Calculated properties

Crystal	Space group	Case	Method	Remark	Result
Ga5SbAs2Se3	Pmm2	-	HISS	-	hole mass (harmonic mean over directions) 0.225 m_e; shear modulus (Hill average) 30.19 GPa; Young's modulus (Hill average) 75.67 GPa; highest zone-centre vibration of the computed cell 291.3 cm⁻¹; Poisson's ratio (Hill average) 0.253; longitudinal speed of sound in a polycrystal 4.188 km/s
Sn8Ge7Si	P1	P incorporated on the Ge sublattice (P(Ge)) (site 6 of 7), 1 in 14	PET-OMat-S (machine-learned potential)	-	substitution energy 0.33 eV
Rh5Ta4Mg	P4/mmm	(101)-oriented surface, 11.4 Å film	HSE06 hybrid DFT	-	calculated band gap 0.00 eV
Zr4PtGa3	Pmm2	-	DFT-LDA	-	density of states within about 0.4 eV of the Fermi level 0.725 states/eV per atom
MoSSe	-	sheet	r2SCAN meta-GGA	-	electron affinity 4.22 eV
RhCo3Nb4	Fmm2	-	r2SCAN meta-GGA	-	volume 14.4 Å³/atom
MnTe2	P-3m1	Al substituting for Mn, 1 in 9	r2SCAN meta-GGA	-	density of states within about 0.4 eV of the Fermi level 0.397 states/eV per atom; spin polarisation near the Fermi level 52.54 %; net spin moment of the cell 24.57 μB; largest spin moment on one atom 3.747 μB
SnTe3	P4/mmm	(110)-oriented surface, 18.9 Å film	GGA-PBEsol	doubtful	surface energy 0.20 J/m2
AcLi3P2	P-3m1	-	HSE06 hybrid DFT	-	volume 18.8 Å³/atom
Al3GaAs3Sb	P3m1	(11-20)-oriented surface, 10.2 Å film	HSE06 hybrid DFT	-	mean distance to the nearest neighbour 2.462 Å; distance between the film's outermost nuclei 9.221 Å; shortest distance between two atoms 2.397 Å
Cs2TeCl4I2	I4/mmm	-	r2SCAN meta-GGA	-	formation energy -1.38 eV/atom
A15 AlNb3	-	Lu incorporated on the Nb sublattice (Lu(Nb)), 8.33% Lu	r2SCAN meta-GGA	-	lattice constant a 5.236 Å; mean distance from the doped site to its 14 nearest neighbours 3.099 Å; change in volume per atom 2.998 %
AgNi2Zr2	P4/mbm	-	SevenNet-l3i5 (machine-learned potential)	-	bulk modulus 137 GPa
LaAg2Zn2	I4/mmm	(100) surface, 4.3 Å film	GGA-PBEsol	-	work function 3.82 eV
GaZnAg3Mg	P21/m	-	HISS	-	density of states within about 0.4 eV of the Fermi level 0.208 states/eV per atom
Mo2VB2	P4/mbm	-	PET-OMAD-S (machine-learned potential)	without LO-TO splitting	highest zone-center phonon 672 cm-1